formula; symmetry; case; theory; result
AuScZn2; Fm-3m; -; GGA-PBE; lowest zone-center optical phonon frequency (negative if imaginary) 104.2 1/cm
CsNa2CuSe2; P4mm, no. 99; -; PET-MAD-S 1.6+D3(BJ) (machine-learned potential); lowest zone-center optical phonon frequency (negative if imaginary) -52.74 1/cm
Ti4S5TeSe2; Cm, no. 8; -; PET-OMat-S (machine-learned potential); lowest zone-center optical phonon frequency (negative if imaginary) 74.76 1/cm
Nb6PtAl; P-4m2, no. 115; -; PET-OMat-S (machine-learned potential); lowest zone-center optical phonon frequency (negative if imaginary) 68.62 1/cm
rhombohedral graphite (C); -; (0001) biaxial strain, ε = -1%; r²SCAN+rVV10; lowest zone-center optical phonon frequency (negative if imaginary) 876.0 1/cm
TaSiC2; R3m; -; GGA-PBEsol; lowest zone-center optical phonon frequency (negative if imaginary) 137.8 1/cm
Co2NiAg; I4/mmm, no. 139; -; EAM (force field); lowest zone-center optical phonon frequency (negative if imaginary) 138.6 1/cm
Na3AgS2; Ibam, no. 72; (001) biaxial strain, ε = +1%; GGA-PBEsol; "lowest zone-center optical phonon frequency (negative if imaginary) 21.87 1/cm; mean high-frequency relative permittivity 4.176; direction-averaged n(0) 2.043"